Calculated properties

* GaSb (F-43m) with Se on 6.25% of the Sb sites (1.1×10²¹ cm⁻³), periodic array of neutral dopants, at the undoped r2SCAN+rVV10 lattice, no spin-orbit coupling: TASK on r2SCAN geometries (remark: not checked against measurements) L-valley energy relative to the conduction band minimum in the undoped host 0.225 eV, doping-induced shift of the L valley relative to the conduction band edge 0.230 eV, energy of the Δ valley (0.81 of the way from Γ to X) above the conduction band minimum in the undoped host 0.683 eV, doping-induced shift of the conduction band valley at 0.81 of the way from Γ to X relative to the band edge 0.214 eV